Calculated properties

PBEsol+D3 run on orthorhombic ordered In0.25Ga0.75Sb (space group Pmm2) (remark: doubtful: the k-points may have missed a band edge, or a crossing of bands) finished: theoretical gap between filled and empty levels = 0.037 eV
PBEsol+DMFT run on LaTiNbO6 (space group C2), F substituting for O (site 2 of 6), 1 in 24 finished: largest lasting moment of a d shell in the paramagnet = 0.719 μB, largest instantaneous moment of a d shell = 1.328 μB